Simulation summary

- CaCuF4 (space group I4/mcm): HSE calculated minimum direct energy gap 5.67 eV
- Tc3Se4Cl (space group P-1, #2): r²SCAN+rVV10 calculated minimum direct energy gap 0.74 eV
- ordered LiBa0.5Ca0.5P (space group P-3m1, #164): r²SCAN calculated minimum direct energy gap 1.36 eV
- K3Ca2MoO6 (space group C2/m, #12): r²SCAN+U calculated minimum direct energy gap 1.57 eV
- RaFeTeO6 (space group P312, #149): r²SCAN+U calculated minimum direct energy gap 0.44 eV, calculated band gap in the presence of spin-orbit coupling 0.36 eV
- Cs3LaTb2Te6 (space group C2/m): HSE (remark: 4f levels left out) calculated minimum direct energy gap 2.52 eV, calculated band gap in the presence of spin-orbit coupling 1.72 eV, calculated smallest direct gap including spin–orbit coupling (SOC) 2.40 eV
- KTl5Cl6 (space group C2/m, #12): HSE calculated minimum direct energy gap 3.51 eV, calculated band gap in the presence of spin-orbit coupling 3.27 eV, calculated smallest direct gap including spin–orbit coupling (SOC) 3.28 eV
- Yb2Ti2O5Se2 (space group C2/m): HSE calculated minimum direct energy gap 0.87 eV
- Te2O5 (space group P21, #4): GW (G0W0@r²SCAN) calculated minimum direct energy gap 4.03 eV, QP renormalization factor Z_VBM 0.77, CBM quasiparticle weight Z 0.80, calculated band gap in the presence of spin-orbit coupling 3.81 eV, calculated smallest direct gap including spin–orbit coupling (SOC) 4.03 eV
- V3O4F2 (space group C2/m, #12): HSE calculated minimum direct energy gap 2.00 eV
- Na3PbIn3O8 (space group R-3m, #166): HSE calculated minimum direct energy gap 3.03 eV, calculated band gap in the presence of spin-orbit coupling 3.01 eV, calculated smallest direct gap including spin–orbit coupling (SOC) 3.01 eV
- Pb2ZnO2Br2 (space group C2/m, #12): HSE calculated minimum direct energy gap 3.37 eV, calculated band gap in the presence of spin-orbit coupling 2.97 eV, calculated smallest direct gap including spin–orbit coupling (SOC) 3.12 eV
- TlIr(PO4)2 (space group C2/m, #12): HSE calculated minimum direct energy gap 1.27 eV
- Ge2BrF4 (space group C2, #5): HSE calculated minimum direct energy gap 4.56 eV, calculated band gap in the presence of spin-orbit coupling 4.42 eV
- RaNpO3 (space group Imma): HSE calculated minimum direct energy gap 3.76 eV
- ZnSnSbAs (space group R3m): HSE calculated minimum direct energy gap 0.66 eV, calculated band gap in the presence of spin-orbit coupling 0.24 eV, calculated smallest direct gap including spin–orbit coupling (SOC) 0.49 eV